DFT results

We ran optB88-vdW on Hg replacing Ti (site 2 of 2) in C3 Ti4 (space group R-3m) (1/16 substitution) (remark: doubtful: it includes the strain energy of another functional's geometry) and found that its substitution energy E_sub is 3.2 eV.

We ran PET-OMat-S (machine-learned potential) on Pb replacing In in Ag1 Au1 In1 (space group F-43m) (1/8 substitution) and found that its substitution energy E_sub is 0.3 eV.